r2SCAN meta-GGA predicts that Ge at the Σ13 (31-40) symmetric tilt grain boundary about [0001] in hcp Ru (solute swapped for a Ru atom 2.5 Å from the plane of the boundary, one per 0.83 nm² of boundary area) (remark: this method missed its lab check) has a segregation energy from a substitutional site in bulk Ru (negative if bound) of -0.33 eV.
r2SCAN meta-GGA predicts that interstitial O in amorphous In-Ga-Zn oxide (In:Ga:Zn = 1:2:1) (at a site where it rests at charge 0 as a peroxide ion, with O bonded to In at 2.11 Å, Zn at 2.11 Å, and O bonded to Ga at 1.85 Å, In at 2.32 Å, Fermi level at the conduction band minimum, against ½O2) (remark: a learned potential made the glass; not checked against measurements, and a related check on crystals missed; a single hole may be bound too weakly; one site in one model) has a formation energy (charge -1) of -0.17 eV.
HISS gives the point defect H_i in cubic Cu2O (space group Pn-3m) (spin magnetic moments of 0 and 1 μB in charge states +1 and 0, respectively, metastable in charge state +1) a mass-weighted displacement ΔQ between the charge states (+1/0) of 1.45 amu^½ Å and a largest displacement of an atom between the charge states (+1/0) of 0.26 Å.
harmonic transition-state theory on optB88-vdW//rev-vdW-DF2 gives Si3H8* → SiH3SiH2* + SiH3* on the Si-terminated HfSi(210) surface (b < c < a) (remark: the same calculation in rev-vdW-DF2 missed its lab check on barriers; an adsorbate has partly split) a log10 of the forward rate constant in s⁻¹ (200 °C) of 11.5, a log10 of the forward rate constant in s⁻¹ (300 °C) of 11.7, a log10 of the forward rate constant in s⁻¹ (400 °C) of 11.8 and a log10 of the backward rate constant in s⁻¹ (300 °C, per site at unit coverages) of 7.3.
HSE06 (partly with r²SCAN force constants) + T-matrix gives interstitial Zn in diamond cubic Si (space group Fd-3m) (neutral) (remark: not checked against measurements; from a small supercell, whose images affect the defect strongly) a lowest resonant phonon-scattering frequency (sharp or broad, from the scattering phase shifts) of 2.8 THz.
BEEF-vdW on rescaled rev-vdW-DF2 geometries gives Ni2Si(100) (δ phase, Ni termination) with Nb on one top-plane Ni site (lattice constants ordered b < a < c) (remark: the same calculation in rev-vdW-DF2 missed its lab check on pure metals; the clean slab may be magnetic) a substitution energy (Nb taken from solid Nb, Ni returned to ferromagnetic solid Ni) of 1.09 eV.
binary-encounter-Bethe (BEB) theory on G0W0 levels//ωB97X-D3(BJ) gives gaseous FeOF (name: fluorooxoiron) (remark: not checked against measurements; a ground state's spin is unsure) a total electron-impact ionization cross section at 12 eV of 0.0319 Å², a total electron-impact ionization cross section at 15 eV of 0.508 Å², a total electron-impact ionization cross section at 20 eV of 1.68 Å², a total electron-impact ionization cross section at 30 eV of 3.46 Å², a total electron-impact ionization cross section at 50 eV of 5.28 Å² and a total electron-impact ionization cross section at 70 eV of 6.00 Å².
LAK on r²SCAN geometries predicts that an In atom (bonded to 5 O; 2.98 Å from the defect) at an O vacancy holding two H (charge +2; as one H on metal and a hydroxyl; the missing O was bonded to 1 In and 2 Ga; nearest metals Ga at 2.0 Å, Ga at 2.1 Å, In at 2.4 Å, In at 3.0 Å and Ga at 3.7 Å) in amorphous In-Ga oxide (In:Ga = 2:1) (remark: such values missed their lab check, which had only other elements; a learned potential made the glass) has a quadrupole coupling C_Q of ¹¹⁵In of -253 MHz.